DFT results

Task: estimate the r²SCAN+rVV10 result for Ag on the Pb site (AgPb) (site 1 of 2) in SnPb₇S₈ (I4/mmm) (1 in every 14 substituted) (remark: doubtful).
Answer: substitutional energy 1.38 eV

Q: What does r2SCAN give for the (100) surface plane of CuIr₂Sc₃ (Cmmm) (4.6 Å thick layer)?
A: The density of states N(E) averaged over approximately E_F ± 0.2 eV is 0.796 states/eV per atom.